DFT results

| formula | symmetry | functional | energy of formation [eV per atom] |
|---|---|---|---|
| TiVCS | P-3m1 | r2SCAN | -1.13 |